First-principles data

TaW2Si4N9 (P3m1) | r²SCAN | width of the energy window where the principal components of Re ε differ in sign 0.00 eV | chroma in the L*a*b* color space 4 | CIELAB lightness 59 | redness (a*) -3 | b* -1 | flat-surface absorptance averaged over the solar spectrum 75 %
AgHg2GaTe4 (I-4, #82) | Boltzmann equation in r2SCAN+rVV10 | Wigner coherence term as a fraction of the total lattice thermal conductivity at 300 K (r2SCAN, Boltzmann transport) 14.10 % | average phonon linewidth-to-frequency ratio at 300 K from the Boltzmann transport equation with r2SCAN 6.06 %
Ag4Sn (R-3m) | r2SCAN+rVV10 | E_f 0.03 eV atom⁻¹
Cu2ZnTiTe4 (P-42m) | r²SCAN | incompressibility 30 GPa
LiMn2B7 (Pm, #6) | r²SCAN | E_f -0.01 eV atom⁻¹
Ag3Ru4Te9Br (P21, #4) | r2SCAN+rVV10 | E_f -0.30 eV atom⁻¹
Nb7MoC8 (Fm-3m, #225) | r²SCAN | mean atomic volume 11.1 Å³/atom
Ta3Re2Au5 (P4/mmm, #123) | r²SCAN | incompressibility 195 GPa
Ca3YTe4 (Cmmm) | r2SCAN+rVV10 | incompressibility 48 GPa
ZrGe (Pnma), (210) surface | r²SCAN | WF 4.12 eV
Hg6Cd (R-3, #148) | LDA | modulus of rigidity 7 GPa | Young's modulus 20 GPa
BaAg8 (P4/mbm, #127) | r²SCAN | net magnetization 0.00 μ_B/atom
LiGaAlSiSb (R3m) | r²SCAN | E_f -0.23 eV atom⁻¹
Zr4RhN2 (I4/mmm, #139) | PBEsol | mass density 7.87 g/cm3 | energy above the convex hull of competing phases 49 meV atom⁻¹ | DOS at the Fermi level 0.56 per eV per atom
Ni2MnO3 (P-3m1, #164) | r²SCAN | E_f -1.41 eV atom⁻¹
MoSe2 (P63mc, #186) | r2SCAN+rVV10 | E_f -0.75 eV atom⁻¹ [measured: MoSe2 (P63/mmc): formation enthalpy = -234.4 kJ/mol (298 K, fluorine combustion calorimetry)]
ZnAlRhO4 (Imma, #74), temperature: 300 | Boltzmann equation in PET-MAD, on a structure that the potential relaxed and DFT didn't | average lattice thermal conductivity at 300 K from the Boltzmann transport equation with a machine-learned potential 34.80 W/mK | largest principal value of the lattice thermal conductivity tensor at 300 K (machine learning interatomic potential, phonon BTE) 36.54 W/mK | lowest principal lattice thermal conductivity (LTC) at 300 K from a phonon BTE calculation with a machine learning potential (MLP) 31.94 W/mK | MLIP-based Boltzmann-transport lattice thermal conductivity anisotropy (highest/lowest direction) at 300 K 1.14 | average lattice thermal conductivity without isotope scattering at 300 K from the Boltzmann transport equation with a machine-learned interatomic potential 35.67 W/mK | mean ratio of phonon linewidth to phonon frequency at 300 K from the Boltzmann equation with MLIP force constants 0.83 %
tetragonal WSi2, gap: HSE06, wavelength: 193, period: 100, width: 30, height: 150 | Meep, on r2SCAN | wire-grid polarisation extinction ratio for 193 nm light 27.2 dB | optical transmission through the wire-grid polarizer (WGP) at 193 nm 44 %
Cu2MgZrO4 (P2/m) | DD-RSH-CAM with spin-orbit coupling | calculated bandgap energy 4.10 eV
Au3NbTe4 (P-43m, #215) | HSE06 | calculated bandgap energy 1.57 eV
alpha-MoO3, temperature: 300 | Boltzmann equation in r2SCAN+rVV10 | mean phonon thermal conductivity κ_ph at 300 K calculated using r2SCAN with van der Waals corrections 7.9 W/mK | smallest principal value of the lattice thermal conductivity tensor at 300 K from the Boltzmann transport equation with r²SCAN 2.30 W/mK | r2SCAN Boltzmann-transport lattice thermal conductivity anisotropy (highest/lowest direction) at 300 K 5.19 | average phonon linewidth-to-frequency ratio at 300 K from the Boltzmann transport equation with r2SCAN 2.01 % | Wigner coherence term as a fraction of the total lattice thermal conductivity at 300 K (r2SCAN, Boltzmann transport) 3.60 %
TcRu (Pmma), spin-orbit: if heavy | anisotropic Eliashberg theory in r2SCAN | anisotropic Eliashberg T_c (r2SCAN, with any spin-orbit correction) 5.9 K
In3SnO6 (R3, #146) | r2SCAN+rVV10 | net magnetization 0.00 μ_B/atom
PbMg2O4 (Imma, #74) | G0W0 from r2SCAN (with r2SCAN's spin-orbit coupling added) | calculated min. direct gap (G0W0, incl. SOC) 3.15 eV | calculated E_g,dir − E_g (G0W0+SOC) 0.00 eV
Mg2NiGa (F-43m) | r2SCAN, for the best-conducting or the mean polarisation | lowest plasmon excitation energy (polarization-averaged or polarized along the best-conducting direction) 1.36 eV
LaMgZnNbN4 (I-4) | r2SCAN with independent particles and HSE06's gap, at long wavelengths | static birefringence Δn (IPA) 0.068 | n(0) (IPA) 2.58
Sr2TiGeO6 (Fm-3m, #225) | PBE0 | calculated minimum vertical gap between the valence and conduction bands 5.23 eV | calculated band gap with SOC 5.21 eV | mass density 5.74 g/cm3 | energy above the convex hull of competing phases 30 meV atom⁻¹
ScTe2 (Immm), spin-orbit: if heavy | the Boltzmann equation for a metal (on r2SCAN's electron-phonon coupling, with PBEsol's spin-orbit correction) | resistivity due to phonon scattering at 300 K, calculated with the r2SCAN functional and any correction for spin-orbit interaction 46.36 uOhm cm | ρ_el-ph (T = 300 K, lowest-resistivity direction) 18.21 uOhm cm | maximum-to-minimum directional resistivity ratio 35.39 | electron MFP at 300 K (r²SCAN, incl. SOC correction if any) 5.6 nm | electron Drude lifetime τ_D at T = 300 K from r2SCAN, with spin–orbit correction if any 7.7 fs | r2SCAN resistivity of a square wire of width 8 nm at 300 K, including any spin-orbit correction 20.7 uOhm cm
PbV2O5 (Pmmn, #59) | r2SCAN+U | mean atomic volume 13.4 Å³/atom
Cs2WO3S (P-3), (11-20) surface | r²SCAN (remark: perhaps lowered by a distortion) | surface formation energy 0.12 J/m^2
ZrNb3V7Mo (R3m, #160) | r²SCAN | max. atomic moment 0.08 Bohr magnetons | μ_0M_s 0.04 T | absolute spin polarisation at the Fermi level 6 %
ScNi (Pm-3m, #221) | r2SCAN+rVV10 | mass density 5.58 g/cm3 | energy above the convex hull of competing phases -49 meV atom⁻¹ | atomization energy per atom 5.02 eV atom⁻¹ | DOS at the Fermi level 0.65 per eV per atom